DFT results

We ran LC-ωPBE-D3(BJ)/SMD//B3LYP-D4 on the aqueous cleavage of the Si-O bond of SiF-O at a corner of the cube Si8O12, whose other corners bear H (a cluster model of SiO2) by OH⁻ (associative pathway, 3 additional explicit waters, etchant concentration 1 mol/L) (remark: this method missed its lab check) and found that its Gibbs free energy barrier at 25 °C (largest rise from the reactants or any preceding minimum) is 60.8 kJ/mol and its log10 k (Eyring, per bond, k in s⁻¹, 25 °C, 1 M etchant) is 2.1. We ran r²SCAN-D4/SMD//B3LYP-D4 on the aqueous oxidation of the Si-Si bond of SiF3-SiH3 (a cluster model of silicon) by ClO⁻ (3 further explicit waters, etchant at 1 mol/L, multistep oxidation) (remark: this method missed its lab check; another saddle is lower in this method; only the oxidant's O transfer was searched, and its Cl transfer may be much faster) and found that its Gibbs free energy barrier at 25 °C (largest rise from the reactants or any preceding minimum) is 45.5 kJ/mol and its log10 k (Eyring, per bond, k in s⁻¹, 25 °C, 1 M etchant) is 4.8. When the aqueous-phase Ge–Ge cleavage reaction of Ge(OH)F2-GeH3 (a cluster model for Ge) with F⁻ (associative pathway, 3 additional explicit waters, etchant concentration 1 mol/L) is calculated with PBE0-D3(BJ)/SMD//B3LYP-D4 (remark: this method missed its lab check; B3LYP-D4 and ωB97M-V disagree, so the saddle may be misplaced; ωB97M-V's barriers for Ge and SiGe are far above those from measured etch rates), the Gibbs free energy barrier at 25 °C (largest rise from the reactants or any preceding minimum) is 142.6 kJ/mol and the log10 k (Eyring, per bond, k in s⁻¹, 25 °C, 1 M etchant) is -12.2. We ran ωB97M-V/C-PCM//B3LYP-D4 on Ge–O bond cleavage by aqueous F⁻ in Ge(OH)F2-OSiH3 (a cluster model of SiGe oxide) (with 3 extra explicit water molecules and 1 M etchant, via an associative route other than the lowest route identified) (remark: this method missed its lab check) and found that its Gibbs free energy barrier at 25 °C (largest rise from the reactants or any preceding minimum) is 39.5 kJ/mol. We ran r²SCAN-D4/SMD//B3LYP-D4 on the aqueous cleavage of the Sn-O bond of Sn(OH)-OSnOH (a cluster model of SnO) by H2O2 (keeping its O-O bond) (3 further explicit waters, etchant at 1 mol/L, a second alternative to the lowest path found, a path on which the metal first binds the new group) (remark: this method missed its lab check; the metal has fewer neighbors than in many solids, so may react far more easily than its film; the metal may hold too few waters; ωB97M-V's barriers on metals are below measured ones; forms with a further bridge, which can be much lower, were left out) and found that its Gibbs free energy barrier at 25 °C (largest rise from the reactants or any preceding minimum) is 42.0 kJ/mol. We ran PBE0-D3(BJ)/SMD//B3LYP-D4 on the aqueous cleavage of the Si-Si bond of Si(OH)3-Si(SiH3)3 (a cluster model of silicon) by HF2⁻ (3 further explicit waters, etchant at 1 mol/L, associative path) (remark: this method missed its lab check) and found that its Gibbs free energy barrier at 25 °C (largest rise from the reactants or any preceding minimum) is 50.6 kJ/mol and its log10 k (Eyring, per bond, k in s⁻¹, 25 °C, 1 M etchant) is 3.9. When H2PO4⁻-assisted hydrolysis of the Si–O bond in Si(OSiH3)3-OH (SiO2 cluster model) in aqueous solution (associative pathway, 3 additional explicit waters, etchant concentration 1 mol/L) is calculated with PBE0-D3(BJ)/SMD//B3LYP-D4 (remark: this method missed its lab check), the Gibbs free energy barrier at 25 °C (largest rise from the reactants or any preceding minimum) is 58.4 kJ/mol and the log10 k (Eyring, per bond, k in s⁻¹, 25 °C, 1 M etchant) is 2.6. We ran ωB97M-V/C-PCM//B3LYP-D4 on the cleavage of the Hf–O bond by aqueous F⁻ in the HfF3-OHf(OH)3 cluster model of HfO2 (alternative path (not the lowest found) with the incoming ligand adding to the metal first, 3 extra explicit waters, 1 M etchant) (remark: this method missed its lab check; the metal has fewer neighbors than in many solids, so may react far more easily than its film; the metal may hold too few waters; ωB97M-V's barriers on metals are below measured ones; forms with a further bridge, which can be much lower, were left out) and found that its Gibbs free energy barrier at 25 °C (largest rise from the reactants or any preceding minimum) is 81.3 kJ/mol. When the aqueous oxidation of the Ge-Ge bond of GeH3-GeH3 (a cluster model of germanium) by ClO⁻ (one-step oxidation, [etchant] = 1 M, 3 extra explicit H2O) is calculated with r²SCAN-D4/SMD//B3LYP-D4 (remark: this method missed its lab check; only the oxidant's O transfer was searched, and its Cl transfer may be much faster; ωB97M-V's barriers for Ge and SiGe are far above those from measured etch rates), the Gibbs free energy barrier at 25 °C (largest rise from the reactants or any preceding minimum) is 86.8 kJ/mol and the log10 k (Eyring, per bond, k in s⁻¹, 25 °C, 1 M etchant) is -2.4. We ran LC-ωPBE-D3(BJ)/SMD//B3LYP-D4 on the aqueous cleavage of the Hf-O bond of Hf(OH)3-OHf(OH)3 (a cluster model of HfO2) by F⁻ (6 further explicit waters, etchant at 1 mol/L, a path on which the metal first binds the new group) (remark: this method missed its lab check; the metal has fewer neighbors than in many solids, so may react far more easily than its film; the metal may hold too few waters; ωB97M-V's barriers on metals are below measured ones; forms with a further bridge, which can be much lower, were left out) and found that its Gibbs free energy barrier at 25 °C (largest rise from the reactants or any preceding minimum) is 50.2 kJ/mol and its log10 k (Eyring, per bond, k in s⁻¹, 25 °C, 1 M etchant) is 4.0. When the aqueous cleavage of the Si-Si bond of SiH(OH)-Si on an edge of a ten-atom cage cut from silicon and capped with H, as on a (100) face (a cluster model of silicon) by acid hydrolysis with H3O⁺ (explicit solvation by 3 further H2O, 1 mol dm⁻³ etchant, direct mechanism involving no adduct, as an alternative to the lowest route found) is calculated with ωB97M-V/SMD//B3LYP-D4 (remark: this method missed its lab check; probably too high, as the hydronium must stay beside the bond), the Gibbs free energy barrier at 25 °C (largest rise from the reactants or any preceding minimum) is 143.1 kJ/mol. We ran ωB97M-V/C-PCM//B3LYP-D4 on the aqueous cleavage of the Ge-O bond of Ge(OH)2F-OSiH3 (a cluster model of SiGe's oxide) by OH⁻ (3 further explicit waters, etchant at 1 mol/L, an alternative to the lowest path found, associative path) (remark: this method missed its lab check) and found that its Gibbs free energy barrier at 25 °C (largest rise from the reactants or any preceding minimum) is 51.8 kJ/mol. We ran LC-ωPBE-D3(BJ)/SMD//B3LYP-D4 on the silicon nitride wet-etch step in which water, aided by H3PO4, cleaves the Si–N bond of Si(NH2)2-NH in the ring cluster model Si(NH2)2NH(SiH2NH) in aqueous solution (associative pathway, 3 additional explicit waters, etchant concentration 1 mol/L) (remark: this method missed its lab check; ωB97M-V's Si-N barriers are far below those from measured etch rates) and found that its Gibbs free energy barrier at 25 °C (largest rise from the reactants or any preceding minimum) is 12.3 kJ/mol and its log10 k (Eyring, per bond, k in s⁻¹, 25 °C, 1 M etchant) is 10.6. When the aqueous-phase Ge–Ge cleavage reaction of Ge(OH)2F-GeH3 (a cluster model for Ge) with F⁻ (associative pathway, 3 additional explicit waters, etchant concentration 1 mol/L) is calculated with ωB97M-V/SMD//B3LYP-D4 (remark: this method missed its lab check; B3LYP-D4 and ωB97M-V disagree, so the saddle may be misplaced; a lower path may exist; ωB97M-V's barriers for Ge and SiGe are far above those from measured etch rates), the Gibbs free energy barrier at 25 °C (largest rise from the reactants or any preceding minimum) is 140.2 kJ/mol, the log10 k (Eyring, per bond, k in s⁻¹, 25 °C, 1 M etchant) is -11.8 and the log10 of the bimolecular Eyring rate constant per bond (L mol⁻¹ s⁻¹, 25 °C, dilute limit) is -11.8. When Ga(OH)F(H2O)–NHGa(OH)2(H2O) + H2O (aqueous Ga–N cleavage, GaN cluster model) (pure-water hydrolysis, 3 explicit water molecules added) is calculated with ωB97M-V/SMD//B3LYP-D4 (remark: this method missed its lab check; the metal has fewer neighbors than in many solids, so may react far more easily than its film; the metal may hold too few waters; ωB97M-V's barriers on metals are below measured ones; forms with a further bridge, which can be much lower, were left out), the Gibbs free energy barrier at 25 °C (largest rise from the reactants or any preceding minimum) is 53.5 kJ/mol and the log10 of the reaction rate per bond in 1/s from the Eyring equation for pure water at 25 °C is 3.4. We ran ωB97M-V/C-PCM//B3LYP-D4 on the aqueous-phase F⁻ attack that cleaves the Si–N bond of the SiN_x model cluster Si(OH)3-NHSiH3 (associative pathway, 6 additional explicit waters, etchant concentration 1 mol/L) (remark: this method missed its lab check; ωB97M-V's Si-N barriers are far below those from measured etch rates) and found that its Gibbs free energy barrier at 25 °C (largest rise from the reactants or any preceding minimum) is 47.2 kJ/mol and its log10 k (Eyring, per bond, k in s⁻¹, 25 °C, 1 M etchant) is 4.5.